Simulation summary

r2SCAN+rVV10 predicts that P42/nmc tetragonal ZrO₂, Mg on 3.12% of cation sites, compensating O vacancies on 1.56% of O sites (-2% biaxial strain relative to the polar phase's (001) plane, lowest-energy orientation for this phase, one Zr₃₁MgO₆₃ SQS cell) has an average Bader charge per Mg atom of 1.77 e, an average Bader charge per Zr atom of 2.69 e and an average Bader charge per O atom of -1.35 e. r2SCAN+rVV10 gives polar orthorhombic Hf₀.₅Zr₀.₅O₂ (space group 29) with cation-site Mg at 3.12% and compensating O vacancies on 1.56% of the O sublattice (+1% biaxial strain relative to the polar phase's (111) plane, lowest-energy orientation for this phase, one Zr₁₆Hf₁₅MgO₆₃ SQS cell) an average Bader charge per Mg atom of 1.77 e, an average Bader charge per Hf atom of 2.73 e, an average Bader charge per Zr atom of 2.69 e and an average Bader charge per O atom of -1.36 e. r2SCAN+rVV10 predicts that polar orthorhombic HfO₂ (space group 29) with cation-site Mg at 3.12% and compensating O vacancies on 1.56% of the O sublattice ((111) layer biaxially strained by +3%, one Hf₃₁MgO₆₃ quasirandom cell, no configurational averaging) has an average Bader charge per Mg atom of 1.77 e, an average Bader charge per Hf atom of 2.73 e and an average Bader charge per O atom of -1.37 e. r2SCAN+rVV10 predicts that layer-ordered Mg-substituted ZnO (layered hexagonal, no buckling allowed, 50 cation% Mg in total, all in alternate basal planes) (unstrained Zn₂₄Mg₂₄O₄₈ supercell) has an average Bader charge per Mg atom of 1.74 e, an average Bader charge per Zn atom of 1.29 e and an average Bader charge per O atom of -1.52 e.